First-principles data

- NaMgBO<sub>3</sub> (C2/c): HSE06 computed E<sub>g</sub>^dir 5.81 eV
- pyrite-type lead dioxide: Boltzmann equation in r2SCAN (remark: without scattering by electrons) ratio of maximum to minimum directional lattice thermal conductivity at 300 K from the Boltzmann transport equation with the r2SCAN functional 1.00, κ<sub>lat</sub> along the lowest-conductivity axis (T = 300 K, BTE, r²SCAN) 4.78 W/(m K), average lattice thermal conductivity at 300 K (r2SCAN) 4.78 W/(m K)
- HoMn2Al2C (P4/mmm): r2SCAN shear modulus μ 102 GPa, Young's modulus (Y) 246 GPa
- CdGaSbTe (Pmn2<sub>1</sub>), temperature: 300, bands: hse06, carriers: electrons, doping: 19: r2SCAN's bands fitted to HSE06's (with spin-orbit coupling) bandgap of the input band structure (HSE06 with SOC) 0.86 eV